compound & symmetry & method & ΔH$_f$ [eV per atom] & measured \\
\hline
gadolinium oxide (Gd$_2$O$_3$) & C2/m, No. 12 & r2SCAN meta-GGA & -3.7 & Gd2O3 (Ia-3): formation enthalpy -1819.6 kJ/mol (298.15 K) \\
rhenium boride (Re$_2$B$_3$) & R$\bar{3}$m, No. 166 & r²SCAN+rVV10 & -0.3 & - \\